DFT (r2SCAN) run on Y2Ni4Al3 [Cmce] finished: distance between the nearest nickel and aluminum atoms = 2.44 Å, distance between the nearest yttrium and nickel atoms = 2.73 Å
DFT (r2SCAN) run on UBa2O5 [No. 15] finished: distance between the nearest uranium and oxygen atoms = 2.00 Å, distance between the nearest barium and oxygen atoms = 2.62 Å
DFT (r2SCAN) run on BiIrCa4 [No. 15] finished: distance between the nearest calcium and iridium atoms = 2.90 Å, distance between the nearest calcium and bismuth atoms = 3.31 Å
DFT (r2SCAN) run on Nb5Mo4Au [P4/mmm] finished: distance between the nearest niobium and molybdenum atoms = 2.73 Å, distance between the nearest niobium and gold atoms = 2.88 Å
DFT (r2SCAN) run on IrV2Nb [No. 131] finished: minimum V–V interatomic distance = 2.40 Å, minimum Nb–Nb interatomic distance = 2.48 Å, distance between the nearest vanadium and iridium atoms = 2.72 Å
DFT (r2SCAN) run on ordered Zr0.5Ti0.5In [No. 123] finished: distance between the nearest titanium and indium atoms = 3.03 Å, minimum Zr–Zr interatomic distance = 3.06 Å
r2SCAN+rVV10 run on La4SiAs2S [P2/m] finished: distance between the nearest lanthanum and silicon atoms = 3.04 Å, distance between the nearest lanthanum and arsenic atoms = 3.05 Å, distance between the nearest lanthanum and sulfur atoms = 3.05 Å
r2SCAN+rVV10 run on PaCs8O6 [No. 148] finished: distance between the nearest protactinium and oxygen atoms = 2.22 Å, distance between the nearest cesium and oxygen atoms = 2.74 Å
r2SCAN+U+rVV10 run on TiInPbI6 [No. 1] finished: distance between the nearest titanium and iodine atoms = 2.77 Å, distance between the nearest lead and iodine atoms = 3.15 Å, distance between the nearest indium and iodine atoms = 3.34 Å
r2SCAN+rVV10 run on C18H16O5 [No. 2] finished: distance between the nearest carbon and hydrogen atoms = 1.08 Å, distance between the nearest carbon and oxygen atoms = 1.23 Å, minimum C–C interatomic distance = 1.35 Å
DFT (r2SCAN) run on CuRuO4 [P21/c] finished: distance between the nearest ruthenium and oxygen atoms = 1.88 Å, distance between the nearest copper and oxygen atoms = 1.94 Å
r2SCAN+rVV10 run on C9H16BNS [Cc] finished: distance between the nearest carbon and hydrogen atoms = 1.08 Å, distance between the nearest hydrogen and boron atoms = 1.21 Å, minimum C–C interatomic distance = 1.39 Å, distance between the nearest carbon and nitrogen atoms = 1.48 Å, distance between the nearest carbon and sulfur atoms = 1.76 Å
DFT (r2SCAN) run on Cr2Sb3 [C2/m] finished: distance between the nearest chromium and antimony atoms = 2.72 Å
DFT (r2SCAN) run on MoCrFe4 [F-43m] finished: minimum Fe–Fe interatomic distance = 2.38 Å, distance between the nearest chromium and iron atoms = 2.80 Å, distance between the nearest molybdenum and iron atoms = 2.80 Å
r2SCAN+rVV10 run on AlThI [P-3m1] finished: minimum Al–Al interatomic distance = 2.48 Å, distance between the nearest aluminum and thorium atoms = 3.18 Å, distance between the nearest thorium and iodine atoms = 3.29 Å
r2SCAN+rVV10 run on PdSe8Cl2 [Pbca] finished: minimum Se–Se interatomic distance = 2.31 Å, distance between the nearest palladium and chlorine atoms = 2.32 Å
DFT (r2SCAN) run on MnVP [No. 189] finished: distance between the nearest manganese and phosphorus atoms = 2.29 Å, distance between the nearest vanadium and phosphorus atoms = 2.50 Å
DFT (r2SCAN) run on Pd5Y2Ge3 [No. 36] finished: distance between the nearest palladium and germanium atoms = 2.42 Å, distance between the nearest yttrium and germanium atoms = 2.85 Å, distance between the nearest yttrium and palladium atoms = 2.90 Å
r2SCAN+rVV10 run on CuKRbAs [No. 11] finished: distance between the nearest copper and arsenic atoms = 2.32 Å, distance between the nearest potassium and arsenic atoms = 3.38 Å, distance between the nearest rubidium and potassium atoms = 3.45 Å
r2SCAN+rVV10 run on InAgRb2Cl6 [No. 148] finished: distance between the nearest indium and chlorine atoms = 2.52 Å, distance between the nearest silver and chlorine atoms = 2.68 Å, distance between the nearest rubidium and chlorine atoms = 3.33 Å
DFT (r2SCAN) run on Cr2ScKO8 [No. 164] finished: distance between the nearest chromium and oxygen atoms = 1.59 Å, distance between the nearest scandium and oxygen atoms = 2.08 Å, distance between the nearest potassium and oxygen atoms = 2.87 Å
DFT (r2SCAN) run on Ga4Zn3La [No. 123] finished: minimum Zn–Zn interatomic distance = 2.41 Å, distance between the nearest zinc and gallium atoms = 2.57 Å, distance between the nearest lanthanum and zinc atoms = 3.32 Å
r2SCAN+U run on Ca3Co3As4O16 [No. 14] finished: distance between the nearest arsenic and oxygen atoms = 1.65 Å, distance between the nearest cobalt and oxygen atoms = 1.98 Å, distance between the nearest calcium and oxygen atoms = 2.27 Å
DFT (r2SCAN) run on TcZrSb [No. 139] finished: distance between the nearest technetium and antimony atoms = 2.79 Å, distance between the nearest zirconium and technetium atoms = 2.80 Å
DFT (r2SCAN) run on Ga6In5 [No. 12] finished: minimum Ga–Ga interatomic distance = 2.70 Å, distance between the nearest indium and gallium atoms = 2.90 Å
r2SCAN+rVV10 run on BiCoLa3 [No. 62] finished: distance between the nearest lanthanum and cobalt atoms = 2.31 Å, distance between the nearest lanthanum and bismuth atoms = 3.39 Å
DFT (r2SCAN) run on Sr4InP [P4/mmm] finished: distance between the nearest strontium and phosphorus atoms = 3.30 Å, distance between the nearest strontium and indium atoms = 3.38 Å
DFT (r2SCAN) run on Bi2Mg6N [No. 225] finished: distance between the nearest magnesium and nitrogen atoms = 2.19 Å, distance between the nearest magnesium and bismuth atoms = 3.19 Å
DFT (r2SCAN) run on InHf4Sc [No. 65] finished: minimum Hf–Hf interatomic distance = 3.04 Å, distance between the nearest scandium and indium atoms = 3.09 Å
r2SCAN+rVV10 run on C18H18S4 [P21/c] finished: distance between the nearest carbon and hydrogen atoms = 1.08 Å, minimum C–C interatomic distance = 1.38 Å, distance between the nearest carbon and sulfur atoms = 1.66 Å
r2SCAN+U+rVV10 run on Na2MnNpCl8 [P2/m] finished: distance between the nearest manganese and chlorine atoms = 2.39 Å, distance between the nearest neptunium and chlorine atoms = 2.59 Å, distance between the nearest sodium and chlorine atoms = 2.68 Å
r2SCAN+rVV10 run on C16H24N6O8 [No. 2] finished: distance between the nearest hydrogen and oxygen atoms = 1.02 Å, distance between the nearest hydrogen and nitrogen atoms = 1.03 Å, distance between the nearest carbon and hydrogen atoms = 1.07 Å, distance between the nearest carbon and oxygen atoms = 1.23 Å, minimum N–N interatomic distance = 1.33 Å, distance between the nearest carbon and nitrogen atoms = 1.35 Å